Simulation summary

Compound & Case & Theory & Remark & Activation energy for molecular desorption from the Arrhenius equation at 400 °C [eV] & log10 of the first-order rate constant for molecular desorption in s⁻¹ at 250 °C & log10 of the first-order rate constant for molecular desorption in s⁻¹ at 400 °C & log10 of the first-order rate constant for molecular desorption in s⁻¹ at 550 °C \\
\hline
a-SiO$_2$ with an OH site density of 4.1 sites/nm² & MoO2Cl2 adsorbed on a full inhibitor layer of CF3COOH (bound by CF3COOH + OH* → C2O2F3* + H2O; 3.4 per nm²), less one molecule per cell,, surface cell area 1.45 nm² & transition-state theory on optB88-vdW//r2SCAN+rVV10 & not checked against measurements; one patch of a glass that a learned potential made; the slab has a lower form; with estimated vibrations & 0.65 & 10.1 & 11.6 & 12.4 \\